{"formula": "antimonselite (antimony selenide)", "case": "Cr_Sb defect, substitutional on Wyckoff letter c (multiplicity 4), selenium coordination number 5, mean neighbour distance 2.84 Å", "xc": "DD-RSH-CAM", "remark": "this charge state isn't settled", "Cr–Se nearest-neighbour bond length for charge 0 [Å]": 2.45, "off-center displacement of Cr (charge state 0) [Å]": 0.35, "Cr–Se nearest-neighbour bond length for charge -1 [Å]": 2.66, "off-center displacement of Cr (charge state -1) [Å]": 0.24}